Calculated properties

zb-ZnO with 8.33% of the cations replaced by Li and 4.17% of the O sites left vacant for charge compensation, cell and ions relaxed to zero stress, single Zn44Li4O46 SQS cell | r2SCAN (remark: not checked against measurements) | E − Ewz: 18.2 meV per formula unit
amorphous In-Ga-Zn oxide (In:Ga:Zn = 1:3:2), O atom (of a hydroxyl; neighbours Zn at 2.07 Å (which has 4 O), In at 2.12 Å (5 O); H at 0.974 Å; 0.97 Å from the defect) at interstitial H (charge +1; as a hydroxyl; nearest metals Zn at 2.4 Å, Zn at 2.5 Å, In at 2.6 Å, Ga at 2.6 Å and In at 2.7 Å) | LAK with a full core hole on r2SCAN geometries (remark: such values missed their lab check; a learned potential made the glass) | O K-edge NEXAFS onset shift referenced to the same atom without the defect: 1.59 eV | E_centroid(with defect) − E_centroid(without defect) for the same atom's O K-edge absorption: 0.37 eV
OH-terminated α-Al2O3(0001) with 15.3 bridging OH nm⁻², band of the antisymmetric Si-O stretch of O bonded to two Al and Si (mixed with the rock of CH3 bonded to Si; one mode per cell) at the reacting site after the step O-H* + O-SiMe2(NMe2)* → (O)2SiMe2* + HNMe2 (earlier: SiMe2(NMe2)2 binds at O-H and loses NMe2 as HNMe2), A_cell = 1.4 nm² | r2SCAN+rVV10 (remark: such values missed their lab check in r2SCAN+rVV10; the product may have lower forms) | vibrational frequency in the harmonic approximation: 893 cm^-1 | harmonic frequency ω of the deuterated analog (D for H): 873 cm^-1
amorphous indium zinc oxide with an atomic In:Zn ratio of 1:2, O atom (bonded to 1 In and 3 Zn; 2.72 Å from the defect) at an O vacancy holding one H (charge +1; as H on metal; the missing O was bonded to 1 In and 3 Zn; nearest metals Zn at 1.7 Å, In at 1.9 Å, Zn at 2.2 Å, Zn at 2.7 Å and In at 3.3 Å) | HSE06 on r2SCAN geometries (remark: such values missed their lab check; a learned potential made the glass) | C_Q(¹⁷O): -3.72 MHz
ordered In0.25Al0.75As (space group P-43m, cubic), C_i defect, atomically ordered alloy | r2SCAN with HSE06 band edges (remark: a charge may not be stable; a lower state may be missing) | minimum stable charge state: -2 e
O-doped BP (F-43m, 3.12% of P sites substituted, 1.3×10²¹ cm⁻³), regular array of uncharged dopant atoms, r2SCAN-optimized cell of the undoped host, site point group 3m, spin-orbit effects omitted | LAK on r2SCAN geometries (remark: not checked against measurements; one dopant per cell can't show mixed charge states) | ratio of free-carrier concentration in the host bands to dopant concentration: 0.00
the aqueous cleavage of the Si-Si bond of SiH3-SiH3 (a cluster model of silicon) by HF2⁻, no further explicit waters, etchant at 1 mol/L, associative path | LC-ωPBE-D3(BJ)/SMD//B3LYP-D4 (remark: this method missed its lab check; with so few waters the separated reactants lie too high, so the etchant seems too reactive) | free energy of the pre-reaction complex with respect to the isolated reactants at 25 °C: 28.0 kJ/mol | free energy of the Si–F bond-forming transition state TS1 relative to the isolated reactants at 25 °C: 80.2 kJ/mol | ΔG(separated reactants → intermediate adduct) at 25 °C: 59.8 kJ/mol | ΔG‡ measured from the separated reactants at 25 °C (TS2: Si–Si scission and H transfer): 88.3 kJ/mol | product-complex free energy at 25 °C, referenced to the free reactants: -73.4 kJ/mol
ordered Ga0.25Al0.75P (space group P-43m, cubic), Ca_Al defect, ordered phase of the alloy, optimal growth conditions for incorporation, chemical potentials of -2.4 eV (Ca) and -1.25 eV (Al) relative to their elemental references | r2SCAN with HSE06 band edges (remark: not converged with the cell's size; the defect may not keep this charge in a larger cell; not checked against measurements) | formation energy (charge +1, Fermi level at VBM): 3.10 eV